Calculated properties

amorphous In-Zn-O with In:Zn = 1:1, In atom (bonded to 5 O and 1 H; to 6 O without the defect; 2.08 Å from the defect) at an O vacancy holding one H (charge +1; as H on metal; the missing O was bonded to 2 In and 2 Zn; nearest metals Zn at 1.9 Å, In at 2.1 Å, Zn at 2.6 Å, In at 3.0 Å and In at 3.6 Å) by LAK on r2SCAN geometries (remark: such values missed their lab check, which had only other elements; a learned potential made the glass) -> ¹¹⁵In NQCC (C_Q) 194 MHz
interstitial O near the interfaces of the HfO2/SiO2/Si(110) structure, 1.1 Å into the amorphous HfO2 from interface 3, the second interface of SiO2 with HfO2, bonded to 3 Hf + 1 O at charge 0, bonded to 2 Hf at charge -2 by HSE (remark: one site in one model; one charge is only metastable; this method missed its lab check; includes rebonding) -> ΔQ = (Σ m_i ΔR_i²)^½ between charge states 0 and -1 6.1 amu^½ Å
YF3(010) with one added YF3 unit, reaction Y* + 3 F* + 3 Al(CH3)3(g) → Y(CH3)3(g) + 3 AlF(CH3)2(g) at the added Y atom (originally bonded to 6 F), 1.66 nm² cell by HSE06-D3(BJ)//r2SCAN+rVV10 (remark: r2SCAN+rVV10 missed its lab check on which materials etch) -> overall energy of reaction per atom etched 5.18 eV
amorphous HfO2 on amorphous In2O3, O atom (bonded to 1 H at 1.00 Å, 1 Hf at 2.22 Å and 2 In at 2.31 to 2.35 Å; bonded to the added H; 0.7 Å into the amorphous In2O3 from the interface) at interstitial H (charge +1; 1.0 Å into the amorphous In2O3 from the interface) in a stack by HSE (remark: one small model of the interface) -> q_O (IAO, ground state) -0.80 e